Computed values

SiGe (Pmma), (100) surface, 7.8 Å film, hydrogen-capped; SCAN+rVV10; E$_{vac}$ − E$_{VBM}$: 4.7 eV
HgInPSe (R3m), (11-20) surface, 12.6 Å film; r2SCAN meta-GGA; E$_{vac}$ − E$_{VBM}$: 5.6 eV
Cd3SSe2 (P63mc), (10-10) surface, 11.0 Å film; DFT (PBEsol); E$_{vac}$ − E$_{VBM}$: 5.7 eV
In2S3 (Pbam), sheet, 2 layers; r2SCAN+D3(BJ)-ATM; E$_{vac}$ − E$_{VBM}$: 6.6 eV
YZnPS, sheet; DFT (PBEsol); E$_{vac}$ − E$_{VBM}$: 6.2 eV
ordered Mg$_{0.2}$Cd$_{0.4}$Hg$_{0.4}$Se (I-4m2, #119), (100) surface plane, thickness t = 8.6 Å; mTASK; E$_{vac}$ − E$_{VBM}$: 5.7 eV
CdCl2 (R-3m), sheet, 3 layers; DFT-LDA; E$_{vac}$ − E$_{VBM}$: 8.1 eV
Gd2S3-type Sc$_2$O$_3$, (100) surface plane, thickness t = 11.2 Å; HISS; E$_{vac}$ − E$_{VBM}$: 8.2 eV
B-Ta2O5 (C2/c), (001) surface, 13.4 Å film; HSE06 hybrid DFT; E$_{vac}$ − E$_{VBM}$: 9.6 eV
ordered SrSe$_{0.8}$Te$_{0.2}$ (I4/m, #87), (001) surface plane, thickness t = 6.3 Å; DFT (PBEsol); E$_{vac}$ − E$_{VBM}$: 4.6 eV
Fr$_2$RbNbTe$_4$ (I-42m, #121), (100) surface plane, thickness t = 9.2 Å; HSE06 hybrid DFT (remark: doubtful: the cells may differ in a second way, such as a distortion that only some of them made, so their differences needn't come from the stated change); E$_{vac}$ − E$_{VBM}$: 5.2 eV
Tl2PdClBr3 (Amm2), (010) surface, 10.1 Å film; DFT (PBEsol); E$_{vac}$ − E$_{VBM}$: 5.1 eV